Calculations on an O atom (bonded to 1 In, 2 Ga and 1 Zn; 3.30 Å from the defect) at an O vacancy (charge +2; the missing O was bonded to 2 In and 2 Zn; nearest metals In at 2.4 Å, Zn at 2.4 Å, Zn at 2.5 Å, In at 2.7 Å and Ga at 3.4 Å) in underdense amorphous InGaZnO$_{4}$ of density 5.24 g/cm³ with DFT (r2SCAN) (remark: not checked against measurements; a learned potential made the glass; without the cell's charged background, about 0.2 eV higher per unit of positive charge; with the core hole its sign may differ) yield an initial-state O 1s binding-energy shift (relative to its element's mean in the defect-free film) of 0.71 eV and an initial-state O 1s binding-energy shift (relative to the same atom without the defect) of 0.16 eV.